Within r2SCAN+rVV10, BiP in C2/m is found to have a field gradient Vzz (Bi) of 48.7 ×10²¹ V/m², a field gradient's asymmetry (Bi) of 0.17, a quadrupole coupling size (Bi) of 497 MHz, a highest NQR line (Bi) of 82.6 MHz, a field gradient Vzz (P) of 4.13 ×10²¹ V/m² and a field gradient's asymmetry (P) of 0.80.